According to DFT-LDA, orthorhombic Pd₂P (Cmc2₁, orthorhombic) (remark: doubtful: it includes the strain energy of another functional's geometry) has a formation energy per atom of -0.47 eV per atom. At the r2SCAN+SOC level, monoclinic MoNbAs₂ (Pc, monoclinic) shows a formation energy per atom of -0.51 eV per atom. At the optB88-vdW level, a sheet of InAlTe3 (R3m) (1 layer) shows a formation energy per atom of -0.27 eV per atom. At the r2SCAN meta-GGA level, rhombohedral Pb₄MgS₂Se₃ (R3m, rhombohedral) shows a formation energy per atom of -0.82 eV per atom.